bare NiAl(110) surface, surface Al atom (bonded to 6 Ni and 4 Al, and to N of the adsorbate; level with the adsorbate-free surface's top heavy atom; one of 2 alike) beside adsorbed atomic N, θ = 1.08 nm⁻²
functional: r²SCAN ΔSCF on r²SCAN+rVV10 geometries
remark: its lab check passed, but had no case like this; its calibration, in a metal, may not carry over; a bond of the surface opens
Al 2p3/2 BE (vs. EF, one-point calibration to experiment): 72.91 eV

Te(OH) → Te + OH (gas phase)
functional: PBE0-D3(BJ)//ωB97X-D3(BJ)
remark: not checked against measurements
bond dissociation energy at 0 K: 2.59 eV

bare Ru(0001), C atom (in C2H5Zn; bonded to 3 H and C) of the adsorbed product of the step ZnEt2 → ZnEt* + Et*, coverage 0.99 per nm²
functional: PBEsol ΔSCF on r²SCAN+rVV10 geometries
remark: not checked against measurements; the product may have lower forms; a charge-transfer final state, so the main line may lie higher
C 1s core-level shift vs. C bonded to 3 H and C in gaseous DEZ (adsorbate-free surface work function added): -1.13 eV

the gas-phase dissociative electron attachment e⁻ + InHCl2 → InCl2 + H⁻
functional: B2GP-PLYP-D3(BJ)//ωB97X-D3(BJ)
remark: not checked against measurements
0 K thermochemical threshold energy: 2.23 eV

SiO2 over Si3N4 (model #2), Si dangling bond (backed by three N) (charge -1; 2.3 Å into the amorphous Si3N4 from the interface; nearest its centre are Si at 0.0 Å, N at 1.9 Å and N at 1.9 Å) in a stack
functional: PBEsol on HSE06 geometries
remark: atoms' shifts narrowly missed their lab check; one small model of the interface
defect-induced initial-state N 1s binding-energy shift for one atom 4.0 Å from the defect center (higher-valued of 2 site types at that distance): -0.45 eV

PZT 50/50 (R3m, No. 160), titanium-site arsenic, chemical potentials referenced to the elemental phases
functional: HSE06
remark: a hybrid suits this metal reservoir poorly; not checked against measurements
defect formation energy at mid-gap: 6.58 eV
energetically most favorable charge state, Fermi level halfway between VBM and CBM: 1 e
defect formation energy at the valence band maximum (q = +1): 4.62 eV
defect formation energy at the valence band maximum (q = -1): 9.56 eV

the gas-phase dissociative electron attachment e⁻ + AuI2 → AuI + I⁻
functional: ωB97M-V//ωB97X-D3(BJ)
remark: not checked against measurements; includes a large, rough spin-orbit shift
0 K thermochemical threshold energy: -1.31 eV

unimolecular decomposition of SiHFClBr(g) to SiHFCl(g) and Br(g)
functional: PBE0-D3(BJ)//ωB97X-D3(BJ)
remark: not checked against measurements
bond dissociation energy at 0 K: 4.02 eV

atomic I adsorbed on Ni/Si-terminated NiSi(010) (axes b < a < c)
functional: detailed balance with unit sticking on RPBE//rev-vdW-DF2
remark: the same calculation in rev-vdW-DF2 missed its lab check on binding energies
base-10 logarithm of the desorption rate constant in s⁻¹ at 200 °C: -8.2
base-10 logarithm of the desorption rate constant in s⁻¹ at 300 °C: -4.3
base-10 logarithm of the desorption rate constant in s⁻¹ at 400 °C: -1.7

O vacancy near the amorphous HfO2/amorphous Al2O3 interface, 0.5 Å deep in the a-Al2O3 layer measured from interface 2, bonded to 2 Al and 1 Hf
functional: HSE06
remark: one site in one model
total spin magnetization in charge state +2: 0.00 Bohr magnetons
minimum Al-Hf distance across the vacancy (q = +2): 3.26 Å

α-quartz silicon dioxide (P3221, No. 154), oxygen divacancy, charge -1, spin 1/2, about C2 symmetry, nucleus: O with 2 Si at 1.60 to 1.68 Å, 3.83 Å from the atom with the most spin, mean of 2 alike
functional: DD-PBE0 on HSE06 geometries
isotropic ¹⁷O hyperfine constant A_iso: -46.7 MHz
electron–nuclear dipolar coupling constant T for ¹⁷O (A∥ = A_iso + 2T): -7.17 MHz
electric quadrupole interaction constant eQV_zz/h of O-17: -5.02 MHz
Voronoi atomic spin population ρ: 0.049 electrons

a-Si3N4 slab terminated by NH2 (4.3 nm⁻²) and NH (4.3 nm⁻²), reaction [C2F3O2]* + Ru(tmm)(CO)3 → [C2F3O2]Ru(tmm)(CO)2* + CO (Ru(tmm)(CO)3 = tricarbonyl(trimethylenemethane)ruthenium) at a full inhibitor layer of CF3COOH (bound by CF3COOH + NH2* → C2O2F3* + NH3; 3.4 per nm²), less one molecule per cell,, lateral cell area 1.16 nm², under 10 Pa of gas
functional: transition-state theory on ωB97M-V//r²SCAN+rVV10
remark: not checked against measurements; an unconfirmed saddle; its edge-sharing tetrahedra may be unusually reactive; one patch of a glass that a learned potential made; the slab has a lower form; with estimated vibrations
log10(k/s⁻¹) from the adsorbed state at 250 °C: -3.0

beryllia (P63mc, No. 186), slip by 1/3[-1-123] on (11-22), d = 0.86 Å between the atomic planes on either side of the cut
functional: r2SCAN
remark: not checked against measurements
γus (normal and lateral relaxation): 2992 mJ/m²
normalised shear displacement at the peak of the γ-line, relaxed laterally and along the normal: 0.69

PhSH adsorbed on bare β-Mo2N(001), coverage 0.69 per nm², reacted: split into C6H5S (on Mo) and H (on Mo), 1 S-H bond opened
functional: rev-vdW-DF2
remark: the same calculation in r2SCAN+rVV10 missed its lab check; the surface is metastable, as it has a lower form; other products may be lower
reactive adsorption energy from the gas (negative if exothermic): -4.16 eV

the gas-phase dissociative ionization e⁻ + Ta(tBu)Cl4 → Ta(tBu)Cl3 + Cl⁺ + 2 e⁻
functional: ωB97M-V//ωB97X-D3(BJ)
remark: not checked against measurements
0 K thermochemical threshold energy: 16.59 eV

wurtzite GaN with Y on 8.33% of the cation sites, (0001) film at -2% biaxial strain, one quasi-random Ga44Y4N48 cell, lowest unconstrained path found for polarization reversal in 48 formula units
functional: PBEsol
remark: not checked against measurements
ferroelectric switching barrier: 101.1 meV per formula unit

O vacancy near the amorphous Al2O3/amorphous InGa3Zn2O8 interface, site in the amorphous InGa3Zn2O8 film, 0.3 Å off interface 1, bonds to 1 aluminum, 1 gallium and 1 zinc
functional: r2SCAN
remark: one site in one model; a metastable level in HSE06; the glass itself may hold the carrier; not converged with the cell's size; the same calculation in HSE06 missed its lab check
thermodynamic transition level ε(+1/0) relative to the valence band maximum of amorphous InGa3Zn2O8: 1.24 eV

neutral He atom interacting with a neutral Fe atom in vacuum, lowest state found, E(AB) − E(A) − E(B)
functional: scalar-relativistic MP2
remark: not checked against measurements
interaction energy at a separation of 0.05 Å: 10375.0 eV
interaction energy at a separation of 0.07 Å: 6552.9 eV
interaction energy at a separation of 0.1 Å: 3869.6 eV
interaction energy at a separation of 0.125 Å: 2725.3 eV
interaction energy at a separation of 0.15 Å: 2016.9 eV
interaction energy at a separation of 0.2 Å: 1199.2 eV

the aqueous cleavage of the Si-F bond of Si(SiH3)3-F (a cluster model of silicon after a halogen's etch) by OH⁻, 1 further explicit water, etchant at 1 mol/L, associative path
functional: r²SCAN-D4/SMD//B3LYP-D4
remark: this method missed its lab check; rough, as its top isn't a saddle; with so few waters the separated reactants lie too high, so the etchant seems too reactive
activation free energy at 25 °C (largest rise from the reactants or any earlier minimum): 28.0 kJ mol⁻¹
common logarithm of the transition-state theory (TST) rate per bond per second in 1 molar etchant at 25 °C: 7.9

gas-phase ion-pair formation e⁻ + GeH3(SMe) → GeH3⁺ + SMe⁻ + e⁻
functional: PBE0-D3(BJ)//ωB97X-D3(BJ)
remark: not checked against measurements
0 K thermochemical threshold energy: 9.41 eV

zirconium digermanide (Cmcm, No. 63), crystal structure from r2SCAN, cell edges c, a, b in order of increasing length
functional: HSE06 + Boltzmann transport with a constant mean free path
remark: the same calculation in r2SCAN missed its lab check; so anisotropic that a polycrystal's value can lie far from the mean
ordinary low-field Hall coefficient RH for B ∥ a at 295 K (negative for electrons): -31.8 ×10⁻¹⁰ m³/C
low-field ordinary Hall constant at 295 K for a field applied along the b direction (positive if hole-like): -6.88 ×10⁻¹⁰ m³/C
low-field ordinary Hall coeff. (295 K, B ∥ c, n-type negative): -31.8 ×10⁻¹⁰ m³/C
direction-averaged ordinary low-field Hall coefficient RH at 295 K (negative for electrons): -23.5 ×10⁻¹⁰ m³/C

trimolybdenum silicide (Pm-3n, No. 223), jump of one host Si atom into a neighboring Si vacancy, jump distance 4.23 Å, fractional displacement (0.5, 0.5, 0.5)
functional: r²SCAN + a wind-force scattering model
remark: this method missed its lab check; the scattering model may not suit this case; its sign is often wrong in transition metals
K (= Z*w·ρ, j ∥ jump direction, negative along the electron flow): 110 μΩ·cm

gaseous GeMe2Cl, name: chlorodimethylgermanium
functional: ωB97X-D3(BJ)
distance between the central Ge atom and a coordinating C atom: 1.958 Å
internuclear separation R(Ge–Cl): 2.176 Å
carbon–germanium–carbon angle: 112 deg
bond angle ∠(C–Ge–Cl): 106 deg

a-InGaZnO (In:Ga:Zn = 3:1:1), O atom (neighbours Ga at 1.83 Å (which has 4 O), Ga at 2.06 Å (5 O), In at 2.07 Å (5 O)), defect-free, melt-quenched sample 3, broadened by 1 eV, energy scale aligned to the experimental peak of ZnO
functional: r²SCAN with half a core hole
remark: such values missed their lab check; a learned potential made the glass
O K-edge onset energy (σ = 0.25 Mb): 531.52 eV
centre of gravity of the oxygen K-edge X-ray absorption spectrum over 528–548 eV: 538.95 eV
E_peak (O K-edge XAS, peak 1 of 3): 535.0 eV
energy of the 2nd of 3 maxima in the oxygen K-edge X-ray absorption spectrum: 540.1 eV
energy of the 3rd of 3 peaks in the O K-edge XAS spectrum: 544.0 eV